DFT results

r2SCAN run on amorphous In-Ga-Zn oxide (In:Ga:Zn = 1:3:2), Zn atom (bonded to 4 O at 1.90 to 2.00 Å), defect-free, quenched sample 3 (remark: such values missed their lab check; a learned potential made the glass) finished: quadrupole coupling C_Q of ⁶⁷Zn = 18.7 MHz, field-gradient asymmetry η = 0.68